First-principles data

Calculations on Os on Al's site in wurtzite AlN (P63mc) (charge +2, spin 1/2, about Cs symmetry, nucleus: Al with 4 N at 1.85 to 1.97 Å, 3.15 Å from the atom with the most spin, mean of 2 alike) with r2SCAN on HSE06 geometries (remark: the isotropic part lacks core polarization) yield an isotropic ²⁷Al HFCC of 14.7 MHz and a ²⁷Al dipolar hyperfine coupling b (A_∥ = a_iso + 2b) of 2.27 MHz. Calculations on a complex of carbon at the aluminum position and zirconium at the aluminum position in alpha-aluminum oxide (#167) (charge +1, spin 1/2, about C3 symmetry, nucleus: Al with 6 O at 1.84 to 1.96 Å, 2.96 Å from the atom with the most spin, mean of 3 alike) with PBEsol on HSE06 geometries (remark: this charge is never the stable one; the isotropic part lacks core polarization) yield an isotropic ²⁷Al HFCC of 6.71 MHz and a ²⁷Al dipolar hyperfine coupling b (A_∥ = a_iso + 2b) of 0.93 MHz.